Q: What does transition-state theory on rev-vdW-DF2//r2SCAN+rVV10 give for the reaction AlCl3 → AlCl2* + Cl* (dissociative adsorption) on bare Ge(100)-p(2×2), buckled-dimer reconstruction (1.28 nm² cell) (remark: r2SCAN+rVV10 missed its lab check on barriers; the saddle may be that of another motion)?
A: The log10 of the rate constant of crossing the barrier in s⁻¹ (from the adsorbed state, 100 °C) is 5.9, the log10 of the rate constant of crossing the barrier in s⁻¹ (from the adsorbed state, 200 °C) is 7.4, the log10 of the rate constant of crossing the barrier in s⁻¹ (from the adsorbed state, 300 °C) is 8.3 and the log10 of the rate constant of crossing the barrier in s⁻¹ (from the adsorbed state, 400 °C) is 9.0.

Task: estimate the r²SCAN result for interstitial B diffusion in Pd₂Si (P-62m, #189) (at the highest saddle for diffusion in three dimensions, B next to 4 Pd and 2 Si, host Si displaced off the lattice sites).
Answer: Bader charge of B -0.09 e and Bader volume of B 7.9 Å³

Task: estimate the result of a mean-field microkinetic model on rev-vdW-DF2 (worse than guessing on published processes) for rhodium thermal ALD on Rh(111), metal precursor [RhCl(CO)₂]2, co-reactant Si₂H₆ (doses: 10 Pa for 2 s then 100 Pa for 10 s, with 5 s purges) (remark: this model missed its lab check; the model has no sink for the precursor's carbon, so any that stays limits growth; some by-products' volatility is assumed; by-products leave only because the model's crowding weakens their binding; unlimited, CVD-like growth from an endless supply of gas).
Answer: net Rh growth per cycle (400 °C) 270 atoms/nm²

Task: estimate the HSE06 result for Tc on Ti's site in tetragonal SrTiO3 (I4/mcm) (charge +1, spin 1, about C1 symmetry, nucleus: Ti with 6 O at 1.89 to 2.01 Å, 3.91 Å from the atom with the most spin) (remark: hardly checked against measurements for such a metal; some of the distortion may be the host's own).
Answer: principal ⁴⁷Ti hyperfine value (smallest in size) 0.90 MHz, principal ⁴⁷Ti hyperfine value (middle in size) 1.06 MHz, principal ⁴⁷Ti hyperfine value (largest in size) 1.06 MHz and core-polarization part of the isotropic ⁴⁷Ti hyperfine coupling 0.33 MHz

Q: What does rev-vdW-DF2 give for subsurface interstitial F under the Co/Si-terminated CoSi(100) surface (1.3 F atoms/nm², most stable site up to 2.15 Å deep)?
A: The largest displacement of a host atom is 0.95 Å and the strain energy of the host lattice is 2.09 eV.

Q: What does optB88-vdW//rev-vdW-DF2 give for Al(N(CH3)2)3 adsorbed on Al/Ni-terminated NiAl(110) precovered with 12.2 Al per nm² (1.64 nm² cell) (remark: the same calculation in rev-vdW-DF2 missed its lab check on clean surfaces)?
A: The adsorption energy (negative if bound) is -2.50 eV and the change in adsorption energy from the clean surface (positive if weaker) is 0.19 eV.

Q: What does rev-vdW-DF2 give for the reaction cyclo[CCHCHCHCHCH]* → CHCHCHCHCCH* on W(110) (remark: this method missed its lab check)?
A: The activation barrier from the adsorbed reactant is 0.68 eV.

Task: estimate the r2SCAN on HSE06 geometries result for Ga replacing Si next to Zr replacing Si in α-quartz SiO₂ (P3₂21, #154) (charge 0, spin 1/2, about C1 symmetry, nucleus: Zr with 4 O at 1.90 to 2.05 Å, part of the defect, 2.05 Å from the atom with the most spin) (remark: HSE06, which gave the structure, may spread the hole too far).
Answer: quadrupole coupling eQVzz/h of ⁹¹Zr 20.6 MHz and net spin on the atom (in its Voronoi cell) -0.009 electrons

Q: What does r2SCAN ΔSCF on r2SCAN+rVV10 geometries give for an F atom (bonded to C; one of 6 alike) of intact adsorbed hexafluoroacetylacetone (enol) on bare bixbyite In2O3(111) (coverage 0.56 per nm²) (remark: its lab check passed, but had no case like this)?
A: The core-level F 1s binding energy (from the vacuum level of the adsorbate-free surface, calibrated to one measured line) is 692.86 eV.

Task: estimate the ωB97M-V with measured sublimation enthalpies and rev-vdW-DF2's formation energy of the solid result for the reaction Sc(N(CH3)2)3(g) + SiH3Cl(g) → ScSi(s) + 3 CH3NCH2(g) + 5/2 H2(g) + HCl(g) (remark: this method missed its lab check).
Answer: reaction enthalpy at 298 K 2.83 eV

Task: estimate the r2SCAN with semicore states result for a Zn atom (bonded to 4 O at 1.91 to 1.97 Å) in amorphous phase of In-Ga-Zn-O with 2:3:1 cation stoichiometry (defect-free, quenched sample 7) (remark: such values missed their lab check; a learned potential made the glass; the sign means little, as η is near 1).
Answer: quadrupole coupling C_Q of ⁶⁷Zn -15.7 MHz

Task: estimate the r²SCAN result for a single interstitial Ti atom in a-Ru₄₆W₂₈N₂₆ (relaxed from the largest voids, mean over sites) (remark: a learned potential made the glass).
Answer: Bader charge of Ti (at rest) 1.59 e, Bader volume of Ti (at rest) 8.7 Å³, magnetic moment of Ti (at rest) 0 μB and distance from Ti to its nearest atom (at rest) 2.03 Å